Zr3NiIr2Ga3 (space group P-62m) | r2SCAN meta-GGA | enthalpy of formation: -0.87 eV atom⁻¹